the gas-phase reaction SiH → Si + H was studied in ωB97M(2)//PBE0-D3(BJ), where its BDE at 298 K equals 296.6 kJ/mol.
Glide on (111) with slip vector 1/2[1$\bar{1}$0] in cubic CdS (space group F$\bar{4}$3m, cubic) (in the glide set) was studied in HSE06 on r2SCAN geometries (remark: not checked against measurements), where its unstable stacking fault energy γ$_{usf}$ with relaxation only normal to the slip plane equals 2150 mJ/m².
Within scalar-relativistic CCSD(T), an isolated pair of neutral Rb and Mo atoms (lowest electronic state found, head-on collision, by centre-of-mass energy) (remark: not checked against measurements) is found to have a turning-point distance for a collision energy of 10 eV of 1.756 Å, a turning-point distance for a collision energy of 30 eV of 1.469 Å, a turning-point distance for a collision energy of 100 eV of 1.166 Å, a turning-point distance for a collision energy of 300 eV of 0.908 Å, a turning-point distance for a collision energy of 1000 eV of 0.646 Å and a turning-point distance for a collision energy of 3000 eV of 0.463 Å.
Within r2SCAN+rVV10, polar orthorhombic (Pca21) ZrO2 with Lu on 12.5% of the cation sites and compensating vacancies on 3.12% of the O sites (stress-free, one quasi-random Zr28Lu4O62 cell, uniform polarization reversal with the polar and spacer layers swapping roles) is found to have an average anion displacement relative to the cations of 0.455 Å and a path-averaged dynamical charge of the anion of -1.99 e.
A C atom (in C2H6N; bonded to 3 H and N; C-N 1.43 Å) of reacted Zr(NMe2)4 (split into C6H18N3Zr (on O and Zr) and C2H6N (on Zr)) on bare monoclinic ZrO2(-111) (coverage 0.75 per nm²) was studied in PBEsol ΔSCF on r2SCAN+rVV10 geometries (remark: its lab check passed, but had no case like this; other products may be lower), where its C 1s binding energy (referenced to the vacuum level of the adsorbate-free surface, calibrated to one measured line) equals 290.32 eV.
an isolated neutral Al–Pt atom pair (lowest electronic state found, relative to the separate atoms) was studied in scalar-relativistic r2SCAN (remark: not checked against measurements), where its V(r = 0.6 Å) equals 812.8 eV, its V(r = 0.7 Å) equals 479.4 eV and its V(r = 0.8 Å) equals 294.2 eV.
an isolated neutral Co–Kr atom pair (lowest electronic state found, spin-unrestricted) was studied in scalar-relativistic r2SCAN, where its N↑ − N↓ at 1.2 Å separation equals 1, its N↑ − N↓ at 1.3 Å separation equals 1, its N↑ − N↓ at 1.4 Å separation equals 1, its N↑ − N↓ at 1.5 Å separation equals 1, its N↑ − N↓ at 1.6 Å separation equals 1 and its N↑ − N↓ at 2 Å separation equals 3.
Within RPBE//rev-vdW-DF2, Al(CH$_3$)I adsorbed on the Al/Sc-terminated Al$_3$Sc(111) surface (remark: the same calculation in rev-vdW-DF2 missed its lab check) is found to have a formation energy referenced to solid Al and gas-phase CH$_4$, HI and H$_2$ of -1.09 eV.
Within r²SCAN, an O atom (bonded to 1 Ga and 3 Zn; 3.58 Å from the defect) at an O vacancy (charge 0; the missing O was bonded to 1 Ga and 2 Zn; nearest metals Ga at 1.6 Å, Zn at 1.6 Å, Zn at 1.7 Å, Zn at 3.2 Å and Ga at 3.3 Å) in amorphous Ga-Zn oxide (Ga:Zn = 1:5) (remark: not checked against measurements; a learned potential made the glass; with the core hole its sign may differ) is found to have an O 1s binding energy shift in the initial-state approximation, relative to the O mean in the pristine film of 0.22 eV and a change in the atom's initial-state O 1s binding energy on introducing the defect of -0.16 eV.
Within HSE06 ΔSCF on r2SCAN geometries, an O atom (neighbours Ga at 1.86 Å (which has 5 O), Zn at 1.96 Å (4 O), In at 2.02 Å (5 O); 2.5 Å from the defect) at interstitial H (charge -1; as H on metal; nearest metals Zn at 1.7 Å, Zn at 1.7 Å, In at 2.7 Å, In at 3.2 Å and Zn at 3.4 Å) in non-crystalline In–Ga–Zn oxide with [In]:[Ga]:[Zn] = 2:1:2 (remark: not checked against measurements; a learned potential made the glass; usually not the lowest form at this charge; without the cell's charged background, about 0.2 eV higher per unit of positive charge) is found to have an O 1s BE shift vs. mean O BE of the defect-free film of -0.85 eV.
S substituting for Al at the metastable form of the coincidence interface of Al3Sc(111) with N-terminated wurtzite AlN(000-1) (substituting on the most compressed Al site, one solute atom per 1.16 nm², matched at 4:13 surface cells, rotated by 13.9°, AlN strained by 3.2% and 3.2%) was studied in r²SCAN (remark: not checked against measurements; an idealized interface, with no sites tried inside the AlN; the clean interface may be only metastable), where its impurity segregation energy with respect to a substitutional lattice site in bulk Al$_3$Sc (negative if bound) equals -1.02 eV.
Within PBEsol, the band of the Si-Si stretch of SiH bonded to two Cl and Si (mixed with the motion of the slab's own bonds; symmetric Si-Cl stretch of Cl bonded to Si; one mode per cell) at the reacting site after the step SiH2Cl2(g) → SiHCl2* + H* (at the two atoms of one dimer (bare Si and bare Si)) on clean Si0.25Ge0.75(001)-2×1 (2.5 nm² cell) (remark: the product may have lower forms) is found to have a harmonic vibrational wavenumber ν̃ of 435 cm⁻¹.